Computed values

compound	system	method	remark	O 1s binding energy shift without final-state effects, relative to the O average in the defect-free film [eV]	defect-induced initial-state shift in the O 1s binding energy of the same atom [eV]
amorphous In-Zn oxide (In:Zn = 5:1)	O atom (bonded to 3 In and 1 Zn; 3.11 Å from the defect) at an O vacancy with one H 2.8 Å away (charge -1; as H on metal; the missing O was bonded to 3 In; the metals nearest to the vacant site are In at 1.5 Å, In at 1.9 Å, In at 2.3 Å, In at 2.8 Å and In at 3.4 Å)	DFT (r2SCAN)	not checked against measurements; a learned potential made the glass; metals trap two of the electrons, and in HSE06 such forms are almost never as stable as charge +1; without the cell's charged background, about 0.2 eV higher per unit of positive charge; with the core hole its sign may differ	-0.01	0.01